Simulation summary

| crystal | space group | system | theory | mean atomic volume [Å^3/atom] |
|---|---|---|---|---|
| triclinic InCuSiTe₃Se | P1, No. 1 | - | HSE06 | 29.2 |
| Zr4GaC2S | P-6m2 | - | revTPSS | 16.1 |
| BeIn2SnAs2P2 | C2 | at 1 GPa | GGA-PBEsol | 23.2 |
| rhombohedral YLaSeP | R3m, No. 160 | - | HSE06 | 25.5 |